DFT results

fcc platinum
functional: PET-OMAD-S (machine-learned potential)
polycrystalline longitudinal elastic wave velocity vl: 3.828 km s⁻¹
transverse elastic wave velocity in the polycrystal: 1.355 km s⁻¹
Debye temperature from elastic constants: 185.9 K
measured: longitudinal speed of sound = 4.08 km/s (ultrasonic), transverse speed of sound = 1730 m/s (293 K), Debye temperature = 225 K

cadmium chloride (Pnnm), on the lattice of CaCl2
functional: DFT (PBEsol)
remark: doubtful
polycrystalline longitudinal elastic wave velocity vl: 2.683 km s⁻¹

Cu4IBr3 (P-43m)
functional: DFT (PBEsol)
polycrystalline longitudinal elastic wave velocity vl: 3.557 km s⁻¹
transverse elastic wave velocity in the polycrystal: 1.568 km s⁻¹
Debye temperature from elastic constants: 185.5 K

L12 Ag3In, at 2.5 GPa
functional: PET-OMAD-S (machine-learned potential)
polycrystalline longitudinal elastic wave velocity vl: 3.567 km s⁻¹
transverse elastic wave velocity in the polycrystal: 1.497 km s⁻¹
Debye temperature from elastic constants: 195.0 K